Compound, Symmetry, System, Method, Result
Ra₃MgAu₅, "Pmmn, No. 59", -, r2SCAN, bulk modulus 42 GPa
SrPb₂S₃, "C2/m, No. 12", (001) surface, r2SCAN+rVV10, surface energy per unit area 0.5 J m-2